crystal & case & functional & remark & result \\
\hline
an extra Cu atom in amorphous SiO2 with one OH group to six Si & charge +1, Fermi level at mid-gap, mean over cells' lowest sites & r²SCAN & not checked against measurements; the glass is a bond-switching model & formation energy with μ_Cu = E(bulk Cu) 1.59 eV; solution energy relative to an isolated Cu atom -2.30 eV \\
hydrogenated amorphous silicon carbonitride (a-SiCN:H, 39 at.% H, Si$_{36}$N$_{22}$C$_{28}$H$_{54}$ cell) & one Xe atom, at one cell's lowest site, centred 2.11 Å from the nearest atom of the undisturbed glass, closest contact Xe to H 2.76 Å & r2SCAN on r2SCAN+rVV10 geometries & not checked against measurements; the glass is a bond-switching model & E$_{sol}$ (vs. free gas, < 0 if bound) 0.60 eV \\